DFT results

- Rb7N12Cl [R-3]: r2SCAN mean atomic volume 20.6 Å³/atom
- SrPdAuIn2 [P4/nmm]: r2SCAN mean atomic volume 24.3 Å³/atom
- YRhBi [F-43m]: r2SCAN reflectivity (450 nm) 39 %, reflectivity (550 nm) 34 %, reflectivity (633 nm) 38 %, reflectivity (650 nm) 38 %
- YIr6B5 [C2/m]: r2SCAN elastic stiffness C44 52.1 GPa, elastic stiffness C55 99.0 GPa, elastic stiffness C66 154 GPa, elastic stiffness C15 -3.9 GPa, elastic stiffness C25 15.4 GPa, elastic stiffness C35 11.6 GPa
- Ba2MnF6 [P-3m1]: r2SCAN+U shifted to the HSE06 gap long-wavelength index of refraction 1.58, high-frequency dielectric constant 2.51, n(589 nm) 1.60, double refraction at long wavelengths 0.003, Δn at 589 nm 0.003, Abbe number V_d 80
- NbVCr [Imma]: r2SCAN Nb-4d N(E_F) per eV per Nb atom 0.26, V-3d N(E_F) per eV per V atom 0.47, Cr-3d N(E_F) per eV per Cr atom 0.47
- Cu5ZnAl4 [P4/mmm]: r2SCAN hyperbolic bandwidth 0.00 eV, average imaginary part of the interband relative permittivity (800–2500 nm) 38
- RbTi2SbO6 [C2/c]: r2SCAN electric field gradient (EFG) V_zz at rubidium nuclei 4.16 ×10²¹ V/m², EFG asymmetry (Rb) 0.16, magnitude of e²qQ/h at the Rb site 13.4 MHz, highest zero-field quadrupole resonance frequency of the Rb nuclei 6.74 MHz, electric field gradient (EFG) V_zz at titanium nuclei -4.13 ×10²¹ V/m², EFG asymmetry (Ti) 0.32